First-principles data

Q: What does PBEsol+U give for Ca2CuRh3O8 (Cm) (remark: signs depend on the cell's orientation)?
A: The piezoelectric stress coefficient e$_{31}$ is 0.35 C m⁻², the piezoelectric stress coefficient e$_{32}$ is 0.08 C m⁻², the piezoelectric stress coefficient e$_{33}$ is -0.24 C m⁻² and the piezoelectric stress coefficient e$_{35}$ is 0.25 C m⁻².

Q: What does r2SCAN give for B12 Ba1 H12 (No. 159) (remark: signs depend on the cell's orientation)?
A: The piezoelectric stress coefficient e$_{11}$ is 0.07 C m⁻², the piezoelectric stress coefficient e$_{15}$ is 0.01 C m⁻², the piezoelectric stress coefficient e$_{31}$ is 0.00 C m⁻² and the piezoelectric stress coefficient e$_{33}$ is 0.00 C m⁻².

Q: What does r2SCAN+U and HSE06 give for gaudefroyite (Ca$_{4}$Mn$_{3}$O$_{3}$(BO$_{3}$)$_{3}$(CO$_{3}$)) (remark: signs depend on the cell's orientation)?
A: The piezoelectric stress coefficient e$_{14}$ is -0.03 C m⁻², the piezoelectric stress coefficient e$_{15}$ is -0.07 C m⁻², the piezoelectric stress coefficient e$_{31}$ is -0.25 C m⁻² and the piezoelectric stress coefficient e$_{33}$ is -0.32 C m⁻².

Q: What does r2SCAN give for Ca1 O6 Si1 Te1 (No. 149) (remark: signs depend on the cell's orientation)?
A: The piezoelectric stress coefficient e$_{14}$ is -0.13 C m⁻² and the piezoelectric stress coefficient e$_{22}$ is -0.20 C m⁻².

Task: estimate the r2SCAN result for Ba3 Mg1 Nb1 O9 Ta1 (No. 156) (remark: signs depend on the cell's orientation).
Answer: piezoelectric stress coefficient e$_{15}$ 0.31 C m⁻², piezoelectric stress coefficient e$_{22}$ 0.25 C m⁻², piezoelectric stress coefficient e$_{31}$ 0.19 C m⁻² and piezoelectric stress coefficient e$_{33}$ 0.19 C m⁻²

Task: estimate the r2SCAN result for Ag3 F7 Ge1 (No. 8) (remark: signs depend on the cell's orientation).
Answer: piezoelectric stress coefficient e$_{31}$ -0.33 C m⁻², piezoelectric stress coefficient e$_{32}$ -0.06 C m⁻², piezoelectric stress coefficient e$_{33}$ -0.50 C m⁻² and piezoelectric stress coefficient e$_{35}$ 0.10 C m⁻²

Q: What does r2SCAN give for Mg2ZnMoO6 (R3) (remark: signs depend on the cell's orientation)?
A: The piezoelectric stress coefficient e$_{11}$ is -0.46 C m⁻², the piezoelectric stress coefficient e$_{14}$ is 0.53 C m⁻², the piezoelectric stress coefficient e$_{15}$ is -0.80 C m⁻², the piezoelectric stress coefficient e$_{22}$ is -0.13 C m⁻², the piezoelectric stress coefficient e$_{31}$ is -1.54 C m⁻² and the piezoelectric stress coefficient e$_{33}$ is -2.81 C m⁻².

Q: What does r2SCAN give for LaYCu2O2Se2 (P4mm) (remark: signs depend on the cell's orientation)?
A: The piezoelectric stress coefficient e$_{15}$ is -0.62 C m⁻², the piezoelectric stress coefficient e$_{31}$ is -0.30 C m⁻² and the piezoelectric stress coefficient e$_{33}$ is 0.03 C m⁻².